[r2SCAN meta-GGA] tetragonal GeTiTm (space group #129): Ti–Ge nearest-neighbor distance = 2.75 Å, Tm–Ge nearest-neighbor distance = 2.93 Å
[r2SCAN+rVV10] monoclinic C₄H₁₂AlN (space group #14): H–C nearest-neighbor distance = 1.09 Å, N–C nearest-neighbor distance = 1.49 Å, H–Al nearest-neighbor distance = 1.59 Å
[r2SCAN meta-GGA] tetragonal NbRu₄Y₃ (space group #123): Nb–Ru nearest-neighbor distance = 2.75 Å, Y–Ru nearest-neighbor distance = 2.87 Å
[r2SCAN+U] triclinic O₁₂P₃V₂ (space group #2): P–O nearest-neighbor distance = 1.51 Å, V–O nearest-neighbor distance = 1.81 Å